DFT results

Calculations on an O atom (of a hydroxyl; neighbours Ga at 1.87 Å (which has 4 O), In at 2.16 Å (5 O); H at 0.996 Å; 1.0 Å from the defect) at interstitial H (charge +1; as a hydroxyl; nearest metals Ga at 2.3 Å, Ga at 2.5 Å, In at 2.7 Å, In at 2.8 Å and Ga at 3.3 Å) in a-In-Ga-O (cation ratio In:Ga = 1:1) with r2SCAN with half a core hole (remark: such values missed their lab check; a learned potential made the glass; includes a lasting rearrangement of the glass) yield an O K-edge absorption onset shift relative to the same atom without the defect of 1.74 eV and a shift of the intensity-weighted mean energy of the O K-edge absorption vs. the same atom with the defect absent of 1.69 eV. Calculations on an O atom (neighbours In at 2.05 Å (which has 5 O), In at 2.13 Å (4 O), In at 2.19 Å (5 O); 3.24 Å from the defect) at an O vacancy (charge 0; the missing O was bonded to 3 In and 1 Zn; nearest metals In at 2.0 Å, In at 2.1 Å, In at 2.5 Å, Zn at 2.8 Å and In at 3.0 Å) in a-In-Zn-O (cation ratio In:Zn = 2:1) with r2SCAN with half a core hole (remark: such values missed their lab check; a learned potential made the glass; it may ionize in a larger cell) yield an O K-edge absorption onset shift relative to the same atom without the defect of -1.32 eV and a shift of the intensity-weighted mean energy of the O K-edge absorption vs. the same atom with the defect absent of -0.07 eV. Calculations on an O atom (neighbours Ga at 1.82 Å (which has 4 O), Ga at 1.89 Å (4 O), Ga at 2.12 Å (5 O); 2.59 Å from the defect) at an O vacancy (charge 0; the missing O was bonded to 3 Ga; nearest metals Ga at 1.4 Å, Ga at 1.7 Å, Ga at 2.1 Å, Ga at 3.1 Å and Ga at 3.6 Å) in a-In-Ga-O (cation ratio In:Ga = 1:5) with r2SCAN with half a core hole (remark: such values missed their lab check; a learned potential made the glass) yield an O K-edge absorption onset shift relative to the same atom without the defect of -1.58 eV and a shift of the intensity-weighted mean energy of the O K-edge absorption vs. the same atom with the defect absent of -0.20 eV. With r2SCAN with half a core hole, we obtain for an O atom (neighbours Ga at 1.91 Å (which has 4 O), Zn at 1.92 Å (4 O), Zn at 1.98 Å (4 O), Zn at 2.17 Å (4 O); 3.84 Å from the defect) at an O vacancy (charge 0; the missing O was bonded to 2 Ga and 1 Zn; nearest metals Ga at 1.5 Å, Ga at 1.7 Å, Ga at 3.5 Å, Ga at 3.6 Å and Zn at 3.6 Å) in a-Ga-Zn-O (cation ratio Ga:Zn = 1:1) (remark: such values missed their lab check; a learned potential made the glass; includes a lasting rearrangement of the glass) an O K-edge absorption onset shift relative to the same atom without the defect of 0.65 eV and a shift of the intensity-weighted mean energy of the O K-edge absorption vs. the same atom with the defect absent of 0.11 eV. Calculations on a hydroxyl's O at interstitial H (charge +1) in amorphous mixed oxide of indium, gallium and zinc in the atomic proportions 3:2:1 with r2SCAN with half a core hole (remark: such values missed their lab check; a learned potential made the glass; some sites include a lasting rearrangement of the glass) yield a mean change in the oxygen K-edge X-ray absorption onset energy of the same atom on introducing the defect (8 sites coordinated to 2 In and 1 Ga) of 2.15 eV, a mean change in the oxygen K-edge X-ray absorption onset energy of the same atom on introducing the defect (4 sites coordinated to 2 In and 1 Zn) of 1.88 eV, a mean change in the oxygen K-edge X-ray absorption onset energy of the same atom on introducing the defect (5 sites coordinated to 1 In and 1 Ga) of 1.91 eV, a site-averaged oxygen K-edge X-ray absorption centroid shift (32 sites, each referenced to the same atom without the defect) of 1.37 eV, a lowest value over 32 sites of the oxygen K-edge X-ray absorption centroid shift, referenced to the same atom without the defect of 0.80 eV and an O K-edge XANES centroid shift vs. the same atom without the defect (max of 32 sites) of 1.94 eV. Calculations on an O atom (of a hydroxyl; neighbours Ga at 1.87 Å (which has 4 O), In at 2.20 Å (5 O); H at 0.975 Å; 0.97 Å from the defect) at interstitial H (charge +1; as a hydroxyl; nearest metals Ga at 2.4 Å, In at 2.6 Å, Ga at 2.7 Å, Zn at 2.9 Å and Ga at 3.2 Å) in amorphous In-Ga-Zn oxide (In:Ga:Zn = 1:3:2) with LAK with a full core hole on r2SCAN geometries (remark: such values missed their lab check; a learned potential made the glass) yield an O K-edge absorption onset shift relative to the same atom without the defect of 2.40 eV and a shift of the intensity-weighted mean energy of the O K-edge absorption vs. the same atom with the defect absent of 1.22 eV. With r2SCAN with half a core hole, we obtain for an O atom (of a hydroxyl; neighbours Zn at 1.99 Å (which has 5 O), Zn at 2.03 Å (4 O), Zn at 2.15 Å (5 O); H at 0.967 Å; 0.97 Å from the defect) at interstitial H (charge +1; as a hydroxyl; nearest metals Zn at 2.2 Å, Zn at 2.3 Å, Zn at 2.5 Å, Zn at 2.8 Å and Zn at 2.9 Å) in a-In-Zn-O (cation ratio In:Zn = 1:5) (remark: such values missed their lab check; a learned potential made the glass) an O K-edge absorption onset shift relative to the same atom without the defect of 1.29 eV and a shift of the intensity-weighted mean energy of the O K-edge absorption vs. the same atom with the defect absent of 1.42 eV. Calculations on an O atom (of a hydroxyl; neighbours Zn at 2.07 Å (which has 5 O), Zn at 2.13 Å (4 O), In at 2.36 Å (6 O); H at 0.968 Å; 0.97 Å from the defect) at interstitial H (charge +1; as a hydroxyl; nearest metals Zn at 2.5 Å, Zn at 2.5 Å, Zn at 2.7 Å, Zn at 2.7 Å and In at 2.8 Å) in amorphous In-Zn oxide (In:Zn = 1:2) with r2SCAN with a full core hole (remark: such values missed their lab check; a learned potential made the glass) yield an O K-edge absorption onset shift relative to the same atom without the defect of 1.70 eV and a shift of the intensity-weighted mean energy of the O K-edge absorption vs. the same atom with the defect absent of 1.03 eV. Calculations on an O atom (neighbours Zn at 1.97 Å (which has 4 O), In at 2.10 Å (6 O), In at 2.19 Å (4 O), In at 2.42 Å (7 O); 3.58 Å from the defect) at an O vacancy (charge 0; the missing O was bonded to 3 In and 1 Ga; nearest metals In at 1.9 Å, In at 2.1 Å, In at 2.3 Å, Ga at 2.9 Å and Zn at 3.3 Å) in amorphous In-Ga-Zn oxide (In:Ga:Zn = 3:1:2) with LAK with a full core hole on r2SCAN geometries (remark: such values missed their lab check; a learned potential made the glass) yield an O K-edge absorption onset shift relative to the same atom without the defect of 0.31 eV and a shift of the intensity-weighted mean energy of the O K-edge absorption vs. the same atom with the defect absent of 0.21 eV. With r2SCAN with a full core hole, we obtain for an O atom (neighbours Zn at 1.99 Å (which has 4 O), In at 2.04 Å (4 O), In at 2.10 Å (5 O); 2.31 Å from the defect) at an O vacancy (charge +2; the missing O was bonded to 2 In, 1 Ga and 1 Zn; nearest metals In at 2.3 Å, Zn at 2.4 Å, In at 2.4 Å, Ga at 2.7 Å and Zn at 3.2 Å) in amorphous InGaZnO4 quenched at 3 K/ps (remark: such values missed their lab check; a learned potential made the glass) an O K-edge absorption onset shift relative to the same atom without the defect of -0.94 eV and a shift of the intensity-weighted mean energy of the O K-edge absorption vs. the same atom with the defect absent of -0.19 eV. With LAK with a full core hole on r2SCAN geometries, we obtain for an O atom (neighbours Zn at 2.01 Å (which has 3 O), In at 2.12 Å (5 O), In at 2.15 Å (6 O), In at 2.30 Å (6 O); 2.71 Å from the defect) at an O vacancy (charge 0; the missing O was bonded to 2 In, 1 Ga and 1 Zn; nearest metals Zn at 1.6 Å, Ga at 1.7 Å, In at 2.4 Å, In at 2.6 Å and In at 3.5 Å) in amorphous mixed oxide of indium, gallium and zinc in the atomic proportions 2:3:1 (remark: such values missed their lab check; a learned potential made the glass) an O K-edge absorption onset shift relative to the same atom without the defect of 0.00 eV and a shift of the intensity-weighted mean energy of the O K-edge absorption vs. the same atom with the defect absent of 0.00 eV. With LAK with a full core hole on r2SCAN geometries, we obtain for an O atom (neighbours Ga at 1.87 Å (which has 4 O), Ga at 1.94 Å (4 O), Zn at 2.06 Å (3 O), Zn at 2.07 Å (5 O); 3.0 Å from the defect) at an O vacancy (charge 0; the missing O was bonded to 2 Ga and 1 Zn; nearest metals Zn at 1.3 Å, Ga at 1.6 Å, Ga at 2.8 Å, Ga at 3.2 Å and Ga at 3.5 Å) in a-Ga-Zn-O (cation ratio Ga:Zn = 2:1) (remark: such values missed their lab check; a learned potential made the glass; includes a lasting rearrangement of the glass) an O K-edge absorption onset shift relative to the same atom without the defect of 0.54 eV and a shift of the intensity-weighted mean energy of the O K-edge absorption vs. the same atom with the defect absent of 0.08 eV.